Simulation summary

- initially unpassivated In$_{0.5}$Ga$_{0.5}$As(110) with chlorine adsorbed to an areal density of 8.2 atoms/nm², removal of one surface atom as InCl(g), periodic surface cell, 1.46 nm² in area: r2SCAN+rVV10 (remark: not checked against measurements; a rebuilt layer, which a real surface needn't reach; an upper bound; the alloy is an ordered stand-in) lowest removal energy found among the sites, with any ligands supplied by the surface 1.62 eV
- initially bare Si(111), with adatoms and rest atoms (2×2), after adsorbing 15.6 F per nm², removal of one surface atom as SiF2(g), 1.53 nm² cell: rev-vdW-DF2//r2SCAN+rVV10 (remark: not checked against measurements; a rebuilt layer, which a real surface needn't reach; an upper bound) lowest removal energy found among the sites, with any ligands supplied by the surface 1.78 eV
- F- and NH-bearing amorphous Si$_3$N$_4$, restructured, with 3.4 HF/nm² adsorbed, removal of one surface atom as SiF4(g), periodic surface cell, 1.16 nm² in area: RPBE//r2SCAN+rVV10 (remark: not checked against measurements; a rebuilt layer, which a real surface needn't reach; an upper bound; one patch of a glass that a learned potential made) lowest removal energy found among the sites, with any ligands supplied by the surface 2.44 eV
- palladium (111) surface, bare before adsorption, with 15.3 × 10¹⁴ Cl atoms/cm² adsorbed, removal of one surface atom as PdCl2(g), periodic surface cell, 0.79 nm² in area: RPBE//r2SCAN+rVV10 (remark: not checked against measurements; a rebuilt layer, which a real surface needn't reach; an upper bound; its electronic state is in doubt; r2SCAN+rVV10's magnetism here may be an artefact) lowest removal energy found among the sites, with any ligands supplied by the surface 1.82 eV
- rearranged form of bare C54-TiSi$_2$(001), after adsorbing 11.5 F per nm², removal of one surface atom as TiF4(g), periodic surface cell, 1.57 nm² in area: RPBE//r2SCAN+rVV10 (remark: not checked against measurements; a rebuilt layer, which a real surface needn't reach; an upper bound) lowest removal energy found among the sites, with any ligands supplied by the surface 1.69 eV
- initially bare ZrN(100) with 2.4 × 10¹⁴ N cm⁻² replaced by O, removal of one surface atom as Zr(g), periodic surface cell, 0.84 nm² in area: RPBE//r2SCAN+rVV10 (remark: not checked against measurements; an upper bound) lowest removal energy found among the sites, with any ligands supplied by the surface 6.93 eV
- hydroxylated bixbyite Y2O3(111), with 3.1 bridging OH per nm², after adsorbing 4.1 HCl per nm², removal of one surface atom as H2O(g), 1.94 nm² cell: rev-vdW-DF2//r2SCAN+rVV10 (remark: not checked against measurements; a rebuilt layer, which a real surface needn't reach; an upper bound) lowest removal energy found among the sites, with any ligands supplied by the surface 0.59 eV
- F-containing a-Al$_2$O$_3$ after O → 2 F exchange at 3.6 O/nm² (rearranged structure), removal of one surface atom as AlF3(g), periodic surface cell, 1.11 nm² in area: RPBE//r2SCAN+rVV10 (remark: not checked against measurements; a rebuilt layer, which a real surface needn't reach; an upper bound; one patch of a glass that a learned potential made) lowest removal energy found among the sites, with any ligands supplied by the surface 3.49 eV